Simulation summary

formula, space group, system, functional, electronic density of states near the Fermi level (within about 0.4 eV) [states/eV per atom]
Ti2Mo2C3Si, P63/mmc, "Hf substituting for Mo, 25% Hf", r²SCAN, 0.367